| Crystal | Symmetry | Method | Mean electron mass [electron masses] |
|---|---|---|---|
| PbGe₄S₂Se₃ | R3m | HSE06 | 0.24 |
| GaIn₂SbAs₂ | I4̄m2 | TASK | 0.03 |
| Be2Cd2Se3Te | Pm | optB88-vdW | 0.11 |
| In2Ga2AlP5 | I-4m2 | PBEsol | 0.14 |
| BaPH | R3m | PBEsol | 0.42 |
| InGe2NbO8 | I-4m2 | v2-sregTM | 1.45 |
| ordered Cd₀.₆Mg₀.₄S₀.₈Te₀.₂ | R3m | HSE06 | 0.20 |
| Li3H2F | Immm | AK13 | 0.89 |